Compound  Functional  Remark  Thermochemical onset at 0 K [eV]
dissociative attachment of a free electron to IrCl₂Br (gas phase, products IrCl₂⁻ and Br)  B2GP-PLYP-D3(BJ)//ωB97X-D3(BJ)  not checked against measurements  -0.96
gas-phase dissociative ionization e⁻ + Si(NMe2)(OEt) → Si(NMe2) + OEt⁺ (rearranged) + 2 e⁻  r²SCAN-D4//ωB97X-D3(BJ)  not checked against measurements  10.72